compound & method & remark & result \\
\hline
Cs adatom on a free-standing 1T-PtSe$_2$ monolayer containing a single top-layer Se vacancy & r2SCAN+rVV10 & this method missed its lab check & maximum binding energy over all sites, relative to the free atom (positive = bound) 3.28 eV; E$_{TS}$ (through-sheet penetration, free atom = 0) 2.39 eV; formation energy at the most stable site, referenced to bulk Cs -2.50 eV; relative energy of the pass-through transition state (zero: Cs atom in its bulk) 3.17 eV; ΔE$_{min}$ (ref. adatom on pristine sheet) -1.06 eV; E$_{TS}$ for penetration vs. adatom on the pristine sheet 4.61 eV \\
one tantalum atom on free-standing monolayer 1H-WS$_2$ with oxygen in place of one sulfur of the upper face & RPBE on r2SCAN+rVV10 geometries & the same calculation in r2SCAN+rVV10 missed its lab check; a lower state that displaces an atom of the sheet isn't counted & maximum binding energy over all sites, relative to the free atom (positive = bound) 2.66 eV; ΔE$_{min}$ (ref. adatom on pristine sheet) -1.11 eV \\